Computed values

| crystal | space group | theory | E_f [eV atom⁻¹] |
|---|---|---|---|
| GeZr2O6 | C2, monoclinic | GGA-PBE | -2.66 |